Computed values

r2SCAN gives V3Al2N (P4132) a shear elastic modulus of 133 GPa, a Young's modulus of 328 GPa, a Poisson ratio of 0.24, a mass density of 5.13 g/cc, a bulk modulus of 207 GPa and a universal anisotropy index A^U of 0.03.

r2SCAN gives MnFe8 (I4/mmm) a logarithmic volume derivative of the magnetic moment of 0.71 and a bulk modulus of 155 GPa.

r2SCAN predicts that Ba8MgIn2 (C2/m) has a formation energy per atom of -0.26 eV/atom.

r2SCAN predicts that Ag5S2F (Cm) has a shear elastic modulus of 13.8 GPa, a Young's modulus of 38.8 GPa, a Poisson ratio of 0.40, a mass density of 7.25 g/cc, a bulk modulus of 63.2 GPa and a universal anisotropy index A^U of 2.4.

r2SCAN+rVV10 predicts that NiPtTe2 (R3m) has a ratio of absorption cross-section to particle volume for a small sphere suspended in water at wavelengths of 400 to 700 nm of 22 μm²/μm³ and a ratio of absorption cross-section to particle volume for a small sphere suspended in water at wavelengths of 700 to 1350 nm of 4.6 μm²/μm³.

r2SCAN predicts that CaMgPd2 (P4/mmm) has a spectral reflectance R(λ) at 450 nm of 51 %, a spectral reflectance R(λ) at 550 nm of 63 %, a spectral reflectance R(λ) at 633 nm of 70 % and a spectral reflectance R(λ) at 650 nm of 71 %.

r2SCAN+U+rVV10 shifted to the HSE06 gap predicts that Rb2MnBr5 (I4mm) has a calculated excess of the optical onset over the energy gap of 0.19 eV, a photon energy hν at the 10 per micron onset of direct absorption of 1.41 eV, a direct absorption coefficient at 589 nm of 12 per μm and a theoretical maximum power conversion efficiency of a 0.5 μm thick solar cell from direct absorption of 26.7 %.

r2SCAN gives AgPdGaF6 (P42nm) an average atomic basin volume of silver from Bader analysis of 18.6 Å^3, an average atomic basin volume of palladium from Bader analysis of 15.6 Å^3, an average atomic basin volume of gallium from Bader analysis of 6.6 Å^3 and an average atomic basin volume of fluorine from Bader analysis of 13.8 Å^3.

r2SCAN gives Sr2Pd3Zn (P63/mmc) an average atomic basin volume of strontium from Bader analysis of 18.2 Å^3, an average atomic basin volume of palladium from Bader analysis of 23.2 Å^3 and an average atomic basin volume of zinc from Bader analysis of 16.8 Å^3.

r2SCAN predicts that Ag2GaBSe4 (I-4) has an electron occupation of the 4p subshell per selenium atom of 4.5 and an occupied Se 4p band center relative to the valence band maximum of -3.17 eV.

r2SCAN+rVV10 gives Pu2OBr8 (Immm) a CBM effective mass of 12.00 m₀.

r2SCAN gives Fe4Co8AlSi3 (R-3m) a 11 component of the elastic stiffness tensor in Voigt notation of 415 GPa, a 12 component of the elastic stiffness tensor in Voigt notation of 145 GPa, a 13 component of the elastic stiffness tensor in Voigt notation of 118 GPa, a 33 component of the elastic stiffness tensor in Voigt notation of 445 GPa, a 44 component of the elastic stiffness tensor in Voigt notation of 109 GPa and a 14 component of the elastic stiffness tensor in Voigt notation of 36.2 GPa.